Computed values

Compound; Space group; Functional; Bulk modulus [GPa]
Cu2SiTe2S; Imm2, No. 44; r2SCAN; 65
Co3Fe; Pm-3m, No. 221; r2SCAN; 202
V4Ti2O9; P-3c1, No. 165; r2SCAN+U; 209
HfSbTe; C2/m, No. 12; r2SCAN; 82
Ru3MoY2; R-3m, No. 166; r2SCAN+rVV10; 170
Zn2Ge2As3P; C2, No. 5; r2SCAN; 73
LiScS2; R-3m; r2SCAN; 59
Mn23Ho6; Fm-3m, No. 225; r2SCAN; 69
Al2Nb5C3; R-3m, No. 166; r2SCAN+rVV10; 204
K2MnTe2; Ibam; r2SCAN; 19
CuHgSeI; Pbam; r2SCAN+rVV10; 36
Ga8SiO14; Pmc2_1, No. 26; r2SCAN; 95